First-principles data

With MACE-MPA-0 (machine-learned potential), we obtain for YAl3P2N2 [Cm] a formation energy of -0.96 eV/atom. With SevenNet-l3i5 (machine-learned potential), we obtain for RbLiF2 [C2/c] a formation energy of -2.84 eV/atom. With PET-OMAD-S (machine-learned potential), we obtain for W₃Ge₂Si₄ [Fmm2] a formation energy of -0.29 eV/atom. With MACE-MPA-0 (machine-learned potential), we obtain for a 2D sheet of Ta₂SnSe₆ [C2/m] (1-layer) (remark: doubtful: it includes the strain energy of another functional's geometry) a formation energy of -0.63 eV/atom. Calculations on CaGa₄ [C2/m] with GGA-PBE yield a formation energy of -0.36 eV/atom. Calculations on ordered Si₀.₅Sn₀.₅ [P6̄m2] with GGA-PBE yield a formation energy of 0.14 eV/atom. Calculations on ordered Cd₀.₄Zn₀.₆S [R3m] with GGA-PBEsol yield a formation energy of -0.72 eV/atom. Calculations on TiNbSiGe [Pmmn] with GGA-PBE yield a formation energy of -0.42 eV/atom.